r²SCAN+rVV10 predicts that a polar o-phase (Pca21) HfO₂ (111) film with 5 layers of metal ions and vacuum on both sides (polar direction c, strained +1.5% along both in-plane directions, compensating ions added per 46 Å² cell: 1 OH⁻ on the positive side, 1 H⁺ on the negative side) (remark: the same calculation in HSE06 missed its lab check; sensitive to the arrangement of H; the k-mesh can miss a band edge) has an ionization energy from the bulk VBM at the positive polar surface of 7.01 eV and an ionization energy from the bulk VBM at the negative polar surface of 6.39 eV.